First-principles data

Si(100)-(2×1):H with one H on each dimer atom, etch step F2(g) → F (on a further Si and a further Si) + F (on the site's own Si), with the surface's Si-Si parted (the first reaction of F2 near the Si-Si dimer bond of (*Ge)2(*SiH)SiH; Ge in place of two of the site's Si neighbours), 1.18 nm² cell by RPBE//r2SCAN+rVV10 (remark: not checked against measurements) -> energy change from the separated reactants to the product -5.21 eV
thermal CoSi2 ALD on Si-terminated CoSi2(111) with the β-diketonate precursor Co(acac)3 pulsed before the co-reactant Si3H8, doses: 10 Pa for 2 s then 100 Pa for 10 s, with 5 s purges, acac: acetylacetonate by a mean-field microkinetic model on optB88-vdW//rev-vdW-DF2 (worse than guessing on published processes) (remark: this model missed its lab check; growth from the precursor alone may be false; the model has no sink for the precursor's carbon, so any that stays limits growth; no growth of CoSi2, with solid C favoured; that may be false, as this functional puts deposition too far uphill) -> net GPC (Co, 200 °C) 0.00 atoms/nm², net GPC (Si, 200 °C) 0.00 atoms/nm²
Au(111) + 3.4 Cl nm⁻² (terrace), etch step *AuCl2 + *Cl → AuCl3(g) (the Au is an adatom, and takes Cl from the terrace), 1.16 nm² cell by rev-vdW-DF2//r2SCAN+rVV10 (remark: not checked against measurements) -> E_rxn to the isolated products 3.32 eV, reaction energy to the adsorbed products, before desorption 0.89 eV, product desorption energy 2.42 eV
reaction Mo((CH3)3CNH)((CH3)3CN)(NH2)* → Mo((CH3)3CN)2(NH2)* + H* on Mo/N-terminated β-Mo2N(001) by rev-vdW-DF2 (remark: the barrier may be too low, as DFT didn't follow the whole path) -> dTS(N-H), breaking bond 1.36 Å, transition-state imaginary-mode wavenumber with immobile slab atoms, sign dropped 1355 cm-1, net QTAIM charge on the adsorbate in the transition state -0.97 e, ZPVE correction to the forward barrier height -0.21 eV
gas-phase reaction Mo(NtBu)2(OiPr)2 → Mo(NtBu)2(OH)(OiPr) + propene by transition-state theory on ωB97M-V//PBE0-D3(BJ) (remark: not checked against measurements) -> log10 of the high-pressure-limit rate constant in s⁻¹ at 200 °C -13.4, log10 of the high-pressure-limit rate constant in s⁻¹ at 300 °C -8.6, log10 of the high-pressure-limit rate constant in s⁻¹ at 400 °C -5.2
gaseous Zr(SiH3)3, name: tris(silyl)zirconium by ωB97M-V//ωB97X-D3(BJ) (remark: not checked against measurements) -> adiabatic ionization energy (AIE) including structural rearrangement of the cation 5.66 eV
gas-phase reaction SnF4(NHMe2) → SnF4 + HNMe2 by ωB97M(2)//PBE0-D3(BJ) (remark: not checked against measurements) -> bond dissociation enthalpy (BDE) at 298 K 139.9 kJ/mol
gas-phase ion-pair formation e⁻ + Si2Me6 → SiMe3⁺ + SiMe3⁻ + e⁻ by ωB97M-V//ωB97X-D3(BJ) (remark: not checked against measurements) -> thermochemical threshold at 0 K 8.62 eV